DFT results

amorphous SiO2 with 4.1×10¹⁴ OH/cm², reaction [C4H12NSi]* + Mo(PhEt)2 → [C4H12NSi]Mo(PhEt)* + PhEt (Mo(PhEt)2 = bis(ethylbenzene)molybdenum) at a full inhibitor layer of bis(dimethylamino)dimethylsilane (bound by SiMe2(NMe2)2 + H* → SiC4H12N* + C2H7N; 2.1 per nm²), 1.45 nm² supercell, gas pressure 10 Pa by transition-state theory on optB88-vdW//r2SCAN+rVV10 (remark: not checked against measurements; from a constrained structure, not a true saddle; one patch of a glass that a learned potential made; the slab has a lower form; with estimated vibrations) => log10 of the net rate per site in s⁻¹ at 150 °C, for this reaction in the absence of competing ones -17.3, log10 of the net rate per site in s⁻¹ at 250 °C, for this reaction in the absence of competing ones -13.8, log10 of the net rate per site in s⁻¹ at 350 °C, for this reaction in the absence of competing ones -11.4